CuGaSeS (space group Cc, #9)
functional: r2SCAN+rVV10
rigidity modulus: 35 GPa
modulus of elasticity in tension: 93 GPa

MgSc2Se4 spinel
functional: r2SCAN+rVV10
rigidity modulus: 23 GPa
modulus of elasticity in tension: 61 GPa

BaSn3 intermetallic (space group P6_3/mmc, #194)
functional: r2SCAN
rigidity modulus: 16 GPa
modulus of elasticity in tension: 40 GPa

Ba2Pd intermetallic (space group Pnma, #62)
functional: PBEsol
rigidity modulus: 4 GPa
modulus of elasticity in tension: 12 GPa

cadmium beryllium telluride (CdBe4Te5) (space group I-4, #82)
functional: r2SCAN+rVV10
rigidity modulus: 34 GPa
modulus of elasticity in tension: 84 GPa

NaInP2Se6 (space group P-31c, #163)
functional: r2SCAN
rigidity modulus: 12 GPa
modulus of elasticity in tension: 28 GPa

ErSc(BO3)2 (space group R-3)
functional: r2SCAN
rigidity modulus: 75 GPa
modulus of elasticity in tension: 195 GPa

ScZr2In intermetallic (space group P4/mmm, #123)
functional: r2SCAN+rVV10
rigidity modulus: 42 GPa
modulus of elasticity in tension: 109 GPa

cesium copper selenide (CsCuSe2) (space group Pmmm, #47)
functional: r2SCAN
rigidity modulus: 10 GPa
modulus of elasticity in tension: 28 GPa

ScZrPb (space group P4/nmm)
functional: r2SCAN
rigidity modulus: 35 GPa
modulus of elasticity in tension: 92 GPa

scandium telluride (ScTe5) (space group P2_1/c, #14)
functional: r2SCAN
rigidity modulus: 5 GPa
modulus of elasticity in tension: 12 GPa

CaNiAs2O7 (space group P2_1/c, #14)
functional: r2SCAN+U
rigidity modulus: 43 GPa
modulus of elasticity in tension: 112 GPa

silver zinc aluminum selenide (AgZn2AlSe4) (space group I-42m, #121)
functional: r2SCAN
rigidity modulus: 24 GPa
modulus of elasticity in tension: 64 GPa

Lu2CdO4 (space group Pnma)
functional: r2SCAN
rigidity modulus: 46 GPa
modulus of elasticity in tension: 116 GPa

Ru4Rh5 intermetallic (space group R-3m, #166)
functional: r2SCAN
rigidity modulus: 178 GPa
modulus of elasticity in tension: 447 GPa

vanadium carbide (V3C) (space group Cmcm, #63)
functional: r2SCAN
rigidity modulus: 145 GPa
modulus of elasticity in tension: 366 GPa

Zr5Pb3Sn intermetallic (space group P6_3/mcm, #193)
functional: r2SCAN
rigidity modulus: 63 GPa
modulus of elasticity in tension: 156 GPa

BaMn3Ti18O38 (space group R-3)
functional: r2SCAN+U
rigidity modulus: 84 GPa
modulus of elasticity in tension: 218 GPa

lanthanum rhodium phosphide (La3Rh4P4) (space group Immm, #71)
functional: r2SCAN
rigidity modulus: 67 GPa
modulus of elasticity in tension: 173 GPa

potassium copper tantalum sulfide (KCu2TaS4) (space group Ama2, #40)
functional: r2SCAN
rigidity modulus: 11 GPa
modulus of elasticity in tension: 28 GPa

Ta2N (space group P-31m)
functional: r2SCAN
rigidity modulus: 162 GPa
modulus of elasticity in tension: 413 GPa
experiment: Ta2N (P63/mmc): Young's modulus = 400 GPa (film, vacuum annealed at 600 C, on sapphire, nanoindentation)

HfZnAl intermetallic (space group Imma, #74)
functional: PBEsol
rigidity modulus: 91 GPa
modulus of elasticity in tension: 219 GPa

GaOF (space group Pmn2_1, #31)
functional: r2SCAN
rigidity modulus: 45 GPa
modulus of elasticity in tension: 123 GPa

NiGeSb (space group P2_1/c, #14)
functional: r2SCAN+rVV10
rigidity modulus: 58 GPa
modulus of elasticity in tension: 148 GPa